The B-P pair (B_{Si}–P_{Si}) in β-silicon nitride (space group P6_3/m) (charge -1, spin 1/2, about C1 symmetry, nucleus: N with 1 B at 1.60 Å, 1 P at 1.67 Å and 1 Si at 1.76 Å, 1.67 Å from the atom with the most spin) was studied in DD-PBE0 on HSE06 geometries (remark: this charge is never the stable one), where its isotropic ¹⁴N hyperfine coupling a equals 61.3 MHz, its axial ¹⁴N hyperfine coupling b (A∥ = a + 2b) equals 4.40 MHz, its quadrupole coupling eQVzz/h of ¹⁴N equals -2.53 MHz and its net spin on the atom (in its Voronoi cell) equals 0.099 electrons.
The N-O pair (N_{Si}–O_{i}) in silicon-I (charge 0, spin 1/2, about C1 symmetry, nucleus: N with 3 Si at 1.79 to 1.85 Å, part of the defect, 3.21 Å from the atom with the most spin) was studied in DFT-HSE06, where its isotropic ¹⁴N hyperfine coupling a equals 22.8 MHz, its axial ¹⁴N hyperfine coupling b (A∥ = a + 2b) equals 1.73 MHz, its quadrupole coupling eQVzz/h of ¹⁴N equals -2.85 MHz, its field-gradient asymmetry η equals 0.42, its net spin on the atom (in its Voronoi cell) equals 0.058 electrons and its net s spin on the atom (in its PAW sphere) equals 0.008 electrons.